First-principles data

Within PET-OMat-S (machine-learned potential), Zn3SSeTe (Imm2) is found to have a cell volume per atom of 24 Å^3/atom. Within WC, Al3NPAs (P3m1) is found to have a cell volume per atom of 18 Å^3/atom.